We ran DFT-r2SCAN on LaFe3Ge2 in P63/mmc and found that its Fe–Ge nearest-neighbor distance is 2.43 angstrom, its smallest iron–iron separation d_min is 2.52 angstrom and its La–Ge nearest-neighbor distance is 3.13 angstrom. When RbCuCdSe2 in #67 is calculated with r2SCAN+rVV10, the Cu–Se nearest-neighbor distance is 2.26 angstrom, the Cd–Se nearest-neighbor distance is 2.70 angstrom and the Rb–Se nearest-neighbor distance is 3.48 angstrom. When K3Rh2Cl9 in #194 is calculated with r2SCAN+rVV10, the Rh–Cl nearest-neighbor distance is 2.30 angstrom and the K–Cl nearest-neighbor distance is 3.26 angstrom. We ran DFT-r2SCAN on Pd3Pt2In2 in #12 and found that its Pd–In nearest-neighbor distance is 2.74 angstrom, its smallest platinum–platinum separation d_min is 2.80 angstrom and its smallest palladium–palladium separation d_min is 2.82 angstrom. We ran DFT-r2SCAN on VCrRhPt in #119 and found that its Cr–Rh nearest-neighbor distance is 2.69 angstrom, its V–Pt nearest-neighbor distance is 2.69 angstrom and its V–Rh nearest-neighbor distance is 2.69 angstrom. We ran DFT-r2SCAN on IrIn3 in #136 and found that its Ir–In nearest-neighbor distance is 2.65 angstrom. We ran DFT-r2SCAN on Ta2GeC in #160 and found that its Ta–C nearest-neighbor distance is 2.19 angstrom and its Ta–Ge nearest-neighbor distance is 2.69 angstrom. We ran DFT-r2SCAN on Ti4AuSiC2 in #187 and found that its Ti–C nearest-neighbor distance is 2.10 angstrom, its Ti–Si nearest-neighbor distance is 2.69 angstrom and its Ti–Au nearest-neighbor distance is 2.86 angstrom. We ran DFT-r2SCAN on ScMn6Ga2Ge4 in #187 and found that its Mn–Ge nearest-neighbor distance is 2.54 angstrom, its Mn–Ga nearest-neighbor distance is 2.55 angstrom, its smallest germanium–germanium separation d_min is 2.63 angstrom and its Sc–Ge nearest-neighbor distance is 2.80 angstrom. We ran DFT-r2SCAN on KCu2NbS4 in Ama2 and found that its Nb–S nearest-neighbor distance is 2.28 angstrom, its Cu–S nearest-neighbor distance is 2.31 angstrom and its K–S nearest-neighbor distance is 3.40 angstrom. We ran DFT-r2SCAN on Zr2Pd4Pt3 in #12 and found that its smallest palladium–palladium separation d_min is 2.79 angstrom, its smallest platinum–platinum separation d_min is 2.79 angstrom, its Zr–Pt nearest-neighbor distance is 2.80 angstrom and its Pd–Pt nearest-neighbor distance is 2.81 angstrom. When RhPd3Ge2 in Pmc21 is calculated with DFT-r2SCAN, the Pd–Ge nearest-neighbor distance is 2.43 angstrom and the Rh–Ge nearest-neighbor distance is 2.50 angstrom.